Task: estimate the RPBE ΔSCF on r2SCAN+rVV10 geometries result for a C atom (in C6H18HfN3; bonded to 3 H and N; C-N 1.44 Å) of the adsorbed product of the step Hf(NMe2)4 → Hf(NMe2)3* + NMe2* on adsorbate-free Ru (0001) facet (areal coverage of 0.99 per square nanometer) (remark: not checked against measurements; the product may have lower forms; the hole is probably overscreened in this small cell; a charge-transfer final state, so the main line may lie higher).
Answer: core-level C 1s binding-energy shift (relative to C bonded to 3 H and N in gaseous Hf(NMe2)4, after adding the adsorbate-free surface's work function) -0.35 eV

Q: What does r2SCAN ΔSCF on r2SCAN+rVV10 geometries give for a C atom (bonded to 2 O and C, and to Si of the surface) of intact adsorbed CF3COOH on bare (010) surface of NiSi (space group Pnma, b < a and b < c) (areal coverage of 0.89 per square nanometer) (remark: not checked against measurements; the thin slab distorts; the surface is metastable, as it has a lower form; at best metastable, as a reacted form is lower)?
A: The core-level C 1s binding-energy shift (relative to C bonded to 2 O and C in gaseous CF3COOH, after adding the adsorbate-free surface's work function) is -4.38 eV, the initial-state part of the C 1s shift (relative to C bonded to 2 O and C in gaseous CF3COOH, after adding the adsorbate-free surface's work function) is -0.75 eV and the final-state (screening) part of the C 1s shift (relative to C bonded to 2 O and C in gaseous CF3COOH, after adding the adsorbate-free surface's work function) is -3.63 eV.

Task: estimate the r2SCAN ΔSCF on r2SCAN+rVV10 geometries result for a C atom (in C16H41N4Nb; bonded to 3 H and C; one of 9 alike) of reacted Nb(NtBu)(NEt2)3 (turned into C16H41N4Nb (with H2 from the slab, on O)) on silanol-terminated SiO2 (α-cristobalite, (101) face) with 4.9 single ≡Si–OH sites per nm² (areal coverage of 0.61 per square nanometer) (remark: not checked against measurements; other products may be lower).
Answer: core-level C 1s binding-energy shift (relative to C bonded to 3 H and C in gaseous Nb(NtBu)(NEt2)3, 1.53 Å from its heavy neighbour) 0.53 eV, initial-state part of the C 1s shift (relative to C bonded to 3 H and C in gaseous Nb(NtBu)(NEt2)3, 1.53 Å from its heavy neighbour) 1.01 eV and final-state (screening) part of the C 1s shift (relative to C bonded to 3 H and C in gaseous Nb(NtBu)(NEt2)3, 1.53 Å from its heavy neighbour) -0.48 eV

Q: What does RPBE ΔSCF on r2SCAN+rVV10 geometries give for a C atom (in CH3; bonded to 3 H, and to 3 Mo of the surface; one of 2 alike) of reacted GaMe3 (split into CH3Ga (on Mo) and 2 × CH3 (on Mo)) on bare Mo(110) (coverage 0.89 per nm²) (remark: not checked against measurements; other products may be lower)?
A: The core-level C 1s binding-energy shift (relative to C bonded to 3 H and Ga in gaseous GaMe3, after adding the adsorbate-free surface's work function) is -0.93 eV.

Q: What does HSE06 ΔSCF on r2SCAN geometries give for fluorine on the carbon site (FC) in 4H-SiC (4H polytype, charge +1, on the C site with 4 Si at 1.89 Å, atom: C with 4 Si at 1.86 to 1.91 Å, 3.2 Å from the defect) (remark: such values missed their lab check)?
A: The core-level C 1s binding-energy shift (relative to the same site in the perfect crystal) is 0.80 eV and the core-level C 1s binding-energy shift (relative to the mean over C's sites in the perfect crystal) is 0.77 eV.

Task: estimate the r2SCAN ΔSCF on r2SCAN+rVV10 geometries result for a C atom (in C5H5Hf; bonded to H, 2 C and Hf; one of 5 alike) of the adsorbed product of the step O-H* + (O)2Hf(C5H5)(NMe2)* → (O)3Hf(C5H5)* + HNMe2 (earlier: HfCp(NMe2)3 binds at O-H and loses NMe2 as HNMe2, then the grafted group loses NMe2 as HNMe2 to another O-H) on hydroxylated monoclinic HfO2(-111), with 2.3 terminal OH and 2.3 bridging OH per nm² (coverage 0.76 per nm²) (remark: not checked against measurements; the product may have lower forms).
Answer: core-level C 1s binding-energy shift (relative to C bonded to H, 2 C and Hf in gaseous HfCp(NMe2)3) 0.19 eV, initial-state part of the C 1s shift (relative to C bonded to H, 2 C and Hf in gaseous HfCp(NMe2)3) 0.93 eV and final-state (screening) part of the C 1s shift (relative to C bonded to H, 2 C and Hf in gaseous HfCp(NMe2)3) -0.74 eV

Q: What does HSE06 ΔSCF on r2SCAN+rVV10 geometries give for a C atom (bonded to H, O and 2 C) of intact adsorbed AlMe2(OiPr) on bare a-InGaZnO4 (areal coverage of 0.86 per square nanometer) (remark: not checked against measurements; one small patch, and a learned potential made the glass)?
A: The core-level C 1s binding-energy shift (relative to C bonded to H, O and 2 C in gaseous AlMe2(OiPr)) is 0.18 eV.

Task: estimate the r2SCAN ΔSCF on HSE06 geometries result for a C atom (bonded to 1 F at 1.43 Å and 3 Si at 1.89 Å; bonded to the added F; 0.8 Å into the 4H-SiC from the interface at the C face (000-1) of 4H-SiC) at a C dangling bond (backed by three Si) with added F (charge 0; at the interface at the C face (000-1) of 4H-SiC) in a stack of SiO2 on the polar faces of 4H-SiC (model 3) (remark: atoms' shifts narrowly missed their lab check; one small model of the interface).
Answer: core-level C 1s binding-energy shift (relative to the mean line inside the 4H-SiC without the defect) 2.07 eV

Q: What does r2SCAN ΔSCF on r2SCAN+rVV10 geometries give for a C atom (in C5H5; bonded to H and 2 C, and to Al of the surface) of reacted ZrCp(NMe2)3 (split into C6H18N3Zr (on Al and O) and C5H5 (on Al)) on clean α-Al2O3(0001) (areal coverage of 0.73 per square nanometer) (remark: not checked against measurements; other products may be lower)?
A: The core-level C 1s binding-energy shift (relative to C bonded to H, 2 C and Zr in gaseous ZrCp(NMe2)3) is -1.61 eV, the initial-state part of the C 1s shift (relative to C bonded to H, 2 C and Zr in gaseous ZrCp(NMe2)3) is -1.06 eV and the final-state (screening) part of the C 1s shift (relative to C bonded to H, 2 C and Zr in gaseous ZrCp(NMe2)3) is -0.55 eV.

Q: What does PBEsol ΔSCF on r2SCAN+rVV10 geometries give for a C atom (in C2H5; bonded to 3 H and C) of reacted C2H4 (turned into C2H5 (with H from the slab, on Si)) on Si(111) surface with each outermost Si atom capped by one H atom (areal coverage of 0.87 per square nanometer) (remark: not checked against measurements; other products may be lower)?
A: The core-level C 1s binding-energy shift (relative to C bonded to 2 H and C in gaseous C2H4) is -1.55 eV.

Q: What does PBEsol ΔSCF on r2SCAN+rVV10 geometries give for a C atom (in C4H11NSi; bonded to 3 H and C; C-C 1.51 Å) of reacted SiH3(NEt2) (split into C4H11NSi (on Al and Ru) and 2 × H (on Ru)) on clean RuAl(110) slab (areal coverage of 1.00 per square nanometer) (remark: not checked against measurements; other products may be lower)?
A: The core-level C 1s binding-energy shift (relative to C bonded to 3 H and C in gaseous SiH3(NEt2), after adding the adsorbate-free surface's work function) is -1.19 eV.

Q: What does PBEsol ΔSCF on r2SCAN+rVV10 geometries give for a C atom (bonded to H, N and 2 C; one of 2 alike) of intact adsorbed SiH3(NiPr2) on adsorbate-free Cu (111) facet (areal coverage of 1.14 per square nanometer) (remark: not checked against measurements; at best metastable, as a reacted form is lower; the hole is probably overscreened in this small cell)?
A: The core-level C 1s binding-energy shift (relative to C bonded to H, N and 2 C in gaseous SiH3(NiPr2), after adding the adsorbate-free surface's work function) is -0.89 eV.